| Crystal | Case | Theory | Remark | Result |
|---|---|---|---|---|
| rutile TiO<sub>2</sub> with 2 Ti replaced by La and 2 O by Cl in a supercell of 8 formula units | lowest arrangement found, stress-free, space group P1 | r2SCAN+rVV10 | not checked against measurements; the rutile cell is probably only metastable; the rutile cell is partly reconstructed | mean bond length of Ti 1.896 Å; shortest bond of Ti 1.797 Å; effective coordination number of Ti 4.6; largest displacement of Ti from its ideal site 0.71 Å; mean bond length of La 2.407 Å; shortest bond of La 2.361 Å |
| F-doped anatase TiO<sub>2</sub> with 4 F substituting for O and 1 titanium vacancy per 8 formula units | lowest arrangement found, stress-free, space group P2 | r2SCAN+rVV10 | not checked against measurements | mean bond length of Ti 1.927 Å; shortest bond of Ti 1.804 Å; effective coordination number of Ti 5.7; largest displacement of Ti from its ideal site 0.14 Å; largest displacement of O from its ideal site 0.07 Å; largest displacement of F from its ideal site 0.27 Å |
| (100)-oriented TiO<sub>2</sub>/ZrO<sub>2</sub> superlattice in the rutile structure | 2 and 1 cation planes in turn, stress-free, space group Pnn2 | r2SCAN+rVV10 | not checked against measurements; the rutile cell can't hold a distortion that may lower it | mean bond length of Ti 1.947 Å; shortest bond of Ti 1.861 Å; effective coordination number of Ti 5.4; largest displacement of Ti from its ideal site 0.18 Å; mean bond length of Zr 2.079 Å; shortest bond of Zr 2.059 Å |
| rutile modification of TiO<sub>2</sub> | (100) film clamped to the lattice of SnO2, space group Pnn2 | r2SCAN+rVV10 | not checked against measurements | mean bond length of Ti 1.920 Å; shortest bond of Ti 1.842 Å; effective coordination number of Ti 4.6; largest displacement of Ti from its ideal site 0.28 Å; largest displacement of O from its ideal site 0.06 Å |
| rutile cell of 8 TiO<sub>2</sub> formula units in which 2 Sc and 2 Ta occupy Ti sites | lowest arrangement found, stress-free, space group Imma | r2SCAN+rVV10 | not checked against measurements | mean bond length of Ti 1.958 Å; shortest bond of Ti 1.861 Å; effective coordination number of Ti 5.7; largest displacement of Ti from its ideal site 0.13 Å; mean bond length of Sc 2.084 Å; shortest bond of Sc 2.082 Å |
| oxygen-deficient Sr-doped rutile TiO<sub>2</sub> (1 Ti-site Sr and 1 O vacancy in 16 f.u.) | lowest arrangement found, stress-free, space group Cm | r2SCAN+rVV10 | not checked against measurements; the rutile cell is partly reconstructed; the rutile cell can't hold a distortion that may lower it | mean bond length of Ti 1.938 Å; shortest bond of Ti 1.740 Å; effective coordination number of Ti 5.5; largest displacement of Ti from its ideal site 0.45 Å; mean bond length of Sr 2.382 Å; shortest bond of Sr 2.282 Å |
| (Y, H) co-doped anatase TiO<sub>2</sub> (1 Y_Ti + 1 H_i in 16 f.u.) | lowest arrangement found, stress-free, space group Pm | r2SCAN+rVV10 | not checked against measurements | mean bond length of Ti 1.944 Å; shortest bond of Ti 1.825 Å; effective coordination number of Ti 5.8; largest displacement of Ti from its ideal site 0.17 Å; mean bond length of Y 2.179 Å; shortest bond of Y 2.118 Å |
| oxygen-deficient B-doped rutile TiO<sub>2</sub> (2 Ti-site B and 1 O vacancy in 16 f.u.) | lowest arrangement found, stress-free, space group P1 | r2SCAN+rVV10 | not checked against measurements | mean bond length of Ti 1.935 Å; shortest bond of Ti 1.744 Å; effective coordination number of Ti 5.5; largest displacement of Ti from its ideal site 0.28 Å; mean bond length of B 1.389 Å; shortest bond of B 1.377 Å |
| (001)-oriented TiO<sub>2</sub>/SiO<sub>2</sub> superlattice in the rutile structure | 2 and 2 cation planes in turn, stress-free, space group P-421m | r2SCAN+rVV10 | not checked against measurements | mean bond length of Ti 1.940 Å; shortest bond of Ti 1.932 Å; effective coordination number of Ti 6; largest displacement of Ti from its ideal site 0.02 Å; mean bond length of Si 1.794 Å; shortest bond of Si 1.766 Å |
| anatase TiO2 with 1 Zn for Ti and 1 interstitial Zn in 8 formula units | lowest arrangement found, stress-free, space group P1 | r2SCAN+rVV10 | not checked against measurements | mean bond length of Ti 1.946 Å; shortest bond of Ti 1.784 Å; effective coordination number of Ti 5.7; largest displacement of Ti from its ideal site 0.21 Å; mean bond length of Zn 2.033 Å; shortest bond of Zn 1.982 Å |
| TiO<sub>2</sub> (anatase, 8 f.u.) with W on 1 of the Ti sites and N on 2 of the O sites | lowest arrangement found, stress-free, space group Cm | r2SCAN+rVV10 | not checked against measurements | mean bond length of Ti 1.954 Å; effective coordination number of Ti 5.9; mean bond length of W 1.904 Å; effective coordination number of W 4.9 |
| rutile TiO2 with 2 Lu for Ti and 1 O vacancy in 16 formula units | lowest arrangement found, stress-free, space group P1 | r2SCAN+rVV10 | not checked against measurements; the rutile cell can't hold a distortion that may lower it | mean bond length of Ti 1.933 Å; shortest bond of Ti 1.762 Å; effective coordination number of Ti 5.4; largest displacement of Ti from its ideal site 0.44 Å; mean bond length of Lu 2.165 Å; shortest bond of Lu 2.126 Å |
| α-PbO<sub>2</sub>-type TiO<sub>2</sub> with 2 La and 1 Mo both substituting for Ti per 8 formula units | lowest arrangement found, stress-free, space group P1 | r2SCAN+rVV10 | not checked against measurements; the α-PbO2-type cell is partly reconstructed; the α-PbO2-type cell's phonons weren't tested | mean bond length of Ti 1.925 Å; effective coordination number of Ti 5; mean bond length of Mo 1.869 Å; effective coordination number of Mo 4.9; mean bond length of La 2.461 Å; effective coordination number of La 7.6 |
| TiO<sub>2</sub>:Mg,F (α-PbO<sub>2</sub> structure, 1 Mg_Ti and 2 F_O per cell of 16 f.u.) | lowest arrangement found, stress-free, space group C2 | r2SCAN+rVV10 | not checked against measurements; the α-PbO2-type cell's phonons weren't tested | mean bond length of Ti 1.936 Å; effective coordination number of Ti 5.5; mean bond length of Mg 2.010 Å; effective coordination number of Mg 5.9 |
| Ge-doped rutile TiO<sub>2</sub> (2 Ge replacing Ti in 8 formula units) | one quasi-random cell, stress-free, space group Cm | r2SCAN+rVV10 | not checked against measurements | mean bond length of Ti 1.950 Å; shortest bond of Ti 1.918 Å; effective coordination number of Ti 6; largest displacement of Ti from its ideal site 0.05 Å; mean bond length of Ge 1.903 Å; shortest bond of Ge 1.878 Å |
| Zr-doped anatase TiO<sub>2</sub> (1 Zr replacing Ti per 8 f.u.) | stress-free, space group P-42m | r2SCAN+rVV10 | not checked against measurements | mean bond length of Ti 1.949 Å; shortest bond of Ti 1.898 Å; effective coordination number of Ti 5.9; largest displacement of Ti from its ideal site 0.08 Å; mean bond length of Zr 2.060 Å; shortest bond of Zr 2.036 Å |